With EAM (force field), we obtain for the (110) facet of Pt₅Ag₄ in I4/mmm, no. 139 (thickness t = 12.0 Å) a γ_surf of 1.20 J/m².
Calculations on silicon replacing gallium (SiGa) (site 2 of 2) in ZnGa₄Al₅ in P1̄, no. 2 (site fraction 1/20) with LDA yield a DOS near E_F (about ±0.4 eV) of 0.364 states/eV per atom.
Calculations on the (100) facet of LaFeGe₃ in I4mm, no. 107 (thickness t = 6.5 Å) with AM05 yield a workfunction of 3.72 eV.
Calculations on the neutral indium self-interstitial (Inᵢ) in RhIn₄ in P2/m, no. 10 (30-atom supercell) with r²SCAN+SOC yield a DOS near E_F (about ±0.4 eV) of 0.472 states/eV per atom.